The recoil ejection of SiHO2 from the surface of Si0.5Ge0.5(100)-(2×1):H, one H per dimer atom, with an added O areal density of 6.5 nm⁻² (kick along the outward normal to the group SiHO2 as a whole with ligands that it shared with its neighbours, which has 1 Si-O, 1 O-Ge and 1 O-Si bonds to the surface and whose Si lies 1.21 Å below the highest atom, 1.22 nm² cell at 0 K) was studied in r2SCAN, where its r(Si–O) of the bond to the substrate prior to the kick equals 1.64 Å, its r(O–Ge) of the bond to the substrate prior to the kick equals 1.82 Å, its r(O–Si) of the bond to the substrate prior to the kick equals 1.62 Å, its Si-H interatomic distance within the group, before the kick equals 1.47 Å, its mean Si-O bond length within the group before the kick equals 1.62 Å and its sum of Bader charges over the group's atoms prior to recoil equals -0.63 e.